## CsKZn2P2 in P-3m1
DFT (PBEsol) results
me*: 0.40 m_0